Computed values

compound	space group	method	result
ZrZnGaAl	Pmmm, #47	r2SCAN	elastic constant (C11) 224 GPa; elastic constant (C12) 63.2 GPa; elastic constant (C13) 55.7 GPa; elastic constant (C22) 222 GPa; elastic constant (C23) 58.0 GPa; elastic constant (C33) 219 GPa
LaBiSe3	P2_1/m, #11	r²SCAN+rVV10	elastic constant (C46) -0.6 GPa
NiF3	C2/m	r²SCAN+U+rVV10	elastic constant (C44) 7.5 GPa; elastic constant (C55) 13.1 GPa; elastic constant (C66) 32.3 GPa; elastic constant (C15) 1.0 GPa; elastic constant (C25) 0.4 GPa; elastic constant (C35) 0.9 GPa
Pd3SbAs	C2/m, #12	r2SCAN	elastic constant (C11) 123 GPa; elastic constant (C12) 83.7 GPa; elastic constant (C13) 85.6 GPa; elastic constant (C22) 189 GPa; elastic constant (C23) 96.9 GPa; elastic constant (C33) 182 GPa
La5Co2B6	R-3m, #166	r2SCAN	elastic constant (C11) 218 GPa; elastic constant (C12) 38.0 GPa; elastic constant (C13) 27.8 GPa; elastic constant (C33) 95.9 GPa; elastic constant (C44) 37.8 GPa; elastic constant (C14) 1.9 GPa
ScHf2Fe4Si4	C2/m	r2SCAN	elastic constant (C44) 110 GPa; elastic constant (C55) 106 GPa; elastic constant (C66) 120 GPa; elastic constant (C15) 19.4 GPa; elastic constant (C25) -3.7 GPa; elastic constant (C35) -11.9 GPa
C16H12FeN8	C2/c, #15	r²SCAN+rVV10	elastic constant (C46) -0.2 GPa
ordered Sr0.5Ca0.5CuF4	I-4, #82	r2SCAN	elastic constant (C16) 12.3 GPa
La6O8Se	R-3, #148	r2SCAN	elastic constant (C15) 12.6 GPa
TiSn(BO3)2	R-3	r2SCAN	elastic constant (C11) 282 GPa; elastic constant (C12) 83.0 GPa; elastic constant (C13) 84.3 GPa; elastic constant (C33) 120 GPa; elastic constant (C44) 36.5 GPa; elastic constant (C14) 15.1 GPa
Ca2Sb2S5	P2_1/c, #14	r²SCAN+rVV10	elastic constant (C11) 79.6 GPa; elastic constant (C12) 17.4 GPa; elastic constant (C13) 21.8 GPa; elastic constant (C22) 84.7 GPa; elastic constant (C23) 15.4 GPa; elastic constant (C33) 74.2 GPa
C4H8N10O4	P2_1/c, #14	r²SCAN+rVV10	elastic constant (C46) -14.3 GPa
Ca3WN4	Pmn2_1, #31	r2SCAN	elastic constant (C11) 147 GPa; elastic constant (C12) 102 GPa; elastic constant (C13) 71.6 GPa; elastic constant (C22) 150 GPa; elastic constant (C23) 69.0 GPa; elastic constant (C33) 78.3 GPa
ordered Cs2AgSb0.5P0.5	Amm2, #38	r²SCAN+rVV10	elastic constant (C11) 26.5 GPa; elastic constant (C12) 6.9 GPa; elastic constant (C13) 18.7 GPa; elastic constant (C22) 41.7 GPa; elastic constant (C23) 11.3 GPa; elastic constant (C33) 31.3 GPa
C11H10N4O3	P-1, #2	r²SCAN+rVV10	elastic constant (C11) 45.1 GPa; elastic constant (C12) 18.3 GPa; elastic constant (C13) 10.9 GPa; elastic constant (C22) 27.5 GPa; elastic constant (C23) 18.7 GPa; elastic constant (C33) 26.1 GPa
Y2Ru2Ga	Immm, #71	r2SCAN	elastic constant (C11) 158 GPa; elastic constant (C12) 118 GPa; elastic constant (C13) 76.6 GPa; elastic constant (C22) 195 GPa; elastic constant (C23) 77.3 GPa; elastic constant (C33) 159 GPa
La2FeCo3Si4	P-4m2, #115	r2SCAN	elastic constant (C11) 214 GPa; elastic constant (C12) 47.9 GPa; elastic constant (C13) 74.5 GPa; elastic constant (C33) 136 GPa; elastic constant (C44) 94.6 GPa; elastic constant (C66) 79.7 GPa
Ca4NF5	Immm, #71	r2SCAN	elastic constant (C11) 155 GPa; elastic constant (C12) 36.2 GPa; elastic constant (C13) 47.0 GPa; elastic constant (C22) 127 GPa; elastic constant (C23) 33.3 GPa; elastic constant (C33) 142 GPa
TiMnRu2	P4/mmm	r2SCAN	elastic constant (C11) 380 GPa; elastic constant (C12) 120 GPa; elastic constant (C13) 151 GPa; elastic constant (C33) 355 GPa; elastic constant (C44) 127 GPa; elastic constant (C66) 98.4 GPa
La5Cu2Au3Al15	I4mm	r2SCAN	elastic constant (C11) 158 GPa; elastic constant (C12) 38.9 GPa; elastic constant (C13) 66.3 GPa; elastic constant (C33) 143 GPa; elastic constant (C44) 65.1 GPa; elastic constant (C66) 56.3 GPa
Ag2InSe2S	Cc, #9	r²SCAN+rVV10	elastic constant (C11) 71.0 GPa; elastic constant (C12) 48.9 GPa; elastic constant (C13) 48.9 GPa; elastic constant (C22) 77.8 GPa; elastic constant (C23) 49.1 GPa; elastic constant (C33) 79.3 GPa
double perovskite Ca2InSbO6	-	r2SCAN	elastic constant (C11) 248 GPa; elastic constant (C12) 115 GPa; elastic constant (C13) 99.3 GPa; elastic constant (C22) 284 GPa; elastic constant (C23) 102 GPa; elastic constant (C33) 257 GPa
Zn3Al	Pmmm, #47	r2SCAN	elastic constant (C11) 108 GPa; elastic constant (C12) 49.2 GPa; elastic constant (C13) 103 GPa; elastic constant (C22) 159 GPa; elastic constant (C23) 53.0 GPa; elastic constant (C33) 118 GPa
HfTiIr	Imma, #74	r2SCAN	elastic constant (C44) 87.0 GPa; elastic constant (C55) 101 GPa; elastic constant (C66) 80.1 GPa